Simulation summary

| formula | space group | case | functional | remark | reduction of the lattice thermal conductivity at 300 K [%] | added thermal resistivity at 300 K [m K/kW] |
|---|---|---|---|---|---|---|
| 4H-silicon carbide | P6_3mc | Zr replacing C (Zr_C), 4H crystal with 1E20 cm-3 defects of charge +2, Zr sitting off the k-type C lattice site, carrier-phonon scattering omitted, orientation-averaged | PBEsol (partly with r²SCAN force constants) + T-matrix and Boltzmann transport | the same calculation in r2SCAN missed its lab check on dopants that give free carriers; the defect's scattering is probably a little low; from a small supercell, whose images affect the defect strongly | 74 | 6.8 |